Within r2SCAN ΔSCF on r2SCAN+rVV10 geometries, a W atom (bonded to 6 F, and to O of the surface) of intact adsorbed WF6 on clean monoclinic HfO$_2$(001) slab (coverage = 0.95/nm2) (remark: not checked against measurements; the surface is metastable, as it has a lower form; at best metastable, as a reacted form is lower; a bond of the surface opens; less sure for a transition metal in a compound) is found to have a W 4f7/2 initial-state shift vs. W bound to 6 F in WF$_6$(g) of -0.54 eV.